Computed values

| crystal | space group | system | functional | remark | result |
|---|---|---|---|---|---|
| Zr3PdZn2 | P4/mmm | - | HSE06 | - | calculated energy gap 0.00 eV |
| Ba2SrTiAl2O9 | P-3m1 | - | MACE-MPA-0 (machine-learned potential) | - | C44 74.82 GPa; maximum zone-centre vibrational frequency of the computational cell 623.6 cm^-1; ΔH_mix relative to Sr3TiAl2O9 (P-3m1) and Ba3TiAl2O9 (P-3m1) 3.872 meV per atom; νH 0.281; vL (polycrystal) 6.891 km s⁻¹; polycrystalline transverse sound velocity 3.801 km s⁻¹ |
| V1 W1 | Cmmm, orthorhombic | (100) slab, 4.6 Å film | PBEsol | - | average nearest-neighbor distance 2.513 angstrom; height difference between the highest and lowest nuclei in the film 2.717 angstrom; shortest interatomic distance 2.504 angstrom |
| Ru3Pt2Ni | P3m1 | - | SevenNet-l3i5 (machine-learned potential) | - | C44 59.37 GPa; νH 0.382; vL (polycrystal) 4.955 km s⁻¹; polycrystalline transverse sound velocity 2.162 km s⁻¹; Debye temperature from elastic constants 300.0 K |
| GeO | - | sheet | WC | - | ionization energy 5.78 eV |
| Al1 Ga2 Hf1 Ni1 Ru2 Ti2 | Amm2, orthorhombic | - | MVS | - | reflectance R at λ = 589 nm 56.14 %; refractive index at 589 nm 3.946; Im(ñ) at 589 nm 3.394; refractive index at 193 nm 1.337; Im(ñ) at 193 nm 2.148 |
| Bi1 Ti1 | P4/nmm, tetragonal | sheet, 1 layer | PBEsol+DMFT | - | largest screened d-shell local moment in the paramagnetic phase 0.178 μB; largest instantaneous d-shell magnetic moment 1.665 μB; mass enhancement factor 1.182 |
| In8PAs3Sb4 | Pmm2 | Cd substituting for In (site 5 of 8), 6.25% Cd | r²SCAN | - | lattice parameter a 4.463 angstrom; length of lattice vector b 4.463 angstrom; lattice constant c 25.14 angstrom; mean distance between the dopant and its 4 nearest neighbours 2.664 angstrom; ΔV_atom/V_atom -0.285 % |
| As2 B1 Rb3 | C2/c, monoclinic | - | PBEsol | - | ΔHf -0.31 eV atom⁻¹ |
| As1 Ga1 Hf4 N2 | P-6m2, hexagonal | - | PBEsol | - | B0 177 GPa |
| C1 N5 Nb4 Ta2 | C2/m, monoclinic | (100) slab, 5.6 Å film | r²SCAN | - | surface energy γ 2.63 J/m^2 |
| Al1 B1 Ga2 P4 | P3m1, trigonal | neutral Ga monovacancy (VGa) (site 1 of 2), 32-atom cell | r²SCAN+rVV10 | doubtful: the moment doesn't fit the electron count, so bands are partly filled on this k-mesh | total magnetic moment per cell 1.144 μB; highest spin magnetic moment among all atomic sites 0.417 μB |